{"formula": "rhodium", "sg": "No. 225", "case": "N-N pair (interstitial N), pair at 4.66 Å in a cell of 108 lattice sites, no bridging host atoms, 6 Rh in the first shell of each N", "xc": "PBEsol on rescaled r2SCAN geometries", "remark": "not checked against measurements", "binding energy (positive for attraction) [eV]": -0.021}
{"formula": "ruthenium", "sg": "No. 194", "case": "Cu-B pair (Cu on Ru's site and interstitial B), 96-site cell, d_pair = 1.94 Å, 2 host neighbors in common, CN(B–Ru) = 5", "xc": "PBEsol on rescaled r2SCAN geometries", "remark": "not checked against measurements", "binding energy (positive for attraction) [eV]": 0.246}
{"formula": "molybdenum", "sg": "No. 229", "case": "Si-Cl pair (Si on Mo's site and Cl on Mo's site), supercell of 108 sites, pair distance 3.25 Å, ideal sites 3.15 Å apart, 2 shared host neighbours", "xc": "PBEsol on rescaled r2SCAN geometries", "remark": "the same calculation in r2SCAN missed its lab check on indium's pairs in Cu and Ag; may not be converged with the k-mesh", "binding energy (positive for attraction) [eV]": 0.046}
{"formula": "silver", "sg": "No. 225", "case": "In-Mn pair (In on Ag's site and Mn on Ag's site), supercell of 108 sites, pair distance 2.97 Å, ideal sites 2.90 Å apart, 4 shared host neighbours", "xc": "r2SCAN", "remark": "this method missed its lab check on indium's pairs in Cu and Ag", "binding energy (positive for attraction) [eV]": -0.005}
{"formula": "one F atom on free-standing graphene with a 21.8° tilt boundary of pentagons and heptagons", "xc": "HSE06-D3(BJ) on r2SCAN+rVV10 geometries", "remark": "barely checked against measurements", "energy released on binding the free atom at its most stable site [eV]": 1.90, "deepest-site binding energy relative to ½ F2 (negative if favourable) [eV]": -1.14, "deepest-site energy referenced to an adatom on the defect-free sheet [eV]": -0.66}
{"formula": "NiSi", "sg": "Pnma", "case": "Ge-O pair (Ge on Si's site and O off-centre on a vacant Ni site), MnP type structure, 96-site supercell, 4.56 Å apart, on lattice sites 3.48 Å apart, sharing no host neighbours, O beside 3 Si", "xc": "RPBE on rescaled r2SCAN geometries", "remark": "not checked against measurements; may include binding to the vacancy beside O", "binding energy (positive for attraction) [eV]": -0.020}
{"formula": "lone magnesium atom on a free-standing one-layer 1H-WSe2 membrane with a top-side Se vacancy dimer", "xc": "r2SCAN+rVV10", "remark": "this method missed its lab check", "depth of the deepest binding site below the free-atom energy (positive if bound) [eV]": 1.59, "transition-state energy for penetration relative to the free atom [eV]": 1.99, "adsorption energy at the most stable site relative to bulk Mg, negative if more stable than the bulk [eV]": 0.22, "saddle-point energy for Mg permeation through the sheet, relative to bulk Mg [eV]": 3.80, "energy relative to an adatom on the pristine sheet at its deepest site [eV]": -1.33, "energy at the through-sheet saddle point with respect to an adatom on the defect-free sheet [eV]": 2.25}
{"formula": "one N atom on free-standing monolayer 1H-MoS2 with two S vacancies, one in each face and as close as they can be", "xc": "r2SCAN+rVV10", "remark": "barely checked against measurements", "energy released on binding the free atom at its most stable site [eV]": 6.66, "deepest-site binding energy relative to ½ N2 (negative if favourable) [eV]": -1.88, "deepest-site energy referenced to an adatom on the defect-free sheet [eV]": -5.54}